DFT results

crystal, symmetry, method, magnetic moment [μB per atom]
Li₃YPdBi₂, "R3m, no. 160", r2SCAN+rVV10, 0.00
SrCu2Si, R-3m, r²SCAN, 0.00